Computed values

With r²SCAN, we obtain for interstitial Si in β-Si3N4 (space group P63/m) (charge -2) (remark: such values missed their lab check) an initial-state N 1s core-level binding energy shift relative to the pristine crystal for an atom 4.2 Å from the defect center of -1.23 eV.